Ti$_4$V$_{20}$W$_{11}$Ag$_5$ in P4/mmm; PBEsol; average volume per atom: 14 Å³/atom
NaDyO$_2$ in R$\bar{3}$m; r²SCAN; maximum eigenvalue of the hole effective-mass tensor: 4.11 m_e; splitting between the top two valence bands at the VBM: 0.00 eV; minimum VB1–VB2 splitting over states near the VBM: 0.00 eV; energy separation between the VBM and the opposite-spin valence band edge: 0.00 eV